Simulation summary

r²SCAN run on monoclinic Ta₂W₂Mo₃(110) slab in C2/m, 8.7 Å film finished: calculated band gap = 0.00 eV
PBE0 run on rhombohedral Sc₂InAlN₄(112̄0) slab in R3̄m, 4.7 Å film finished: electron affinity = 2.62 eV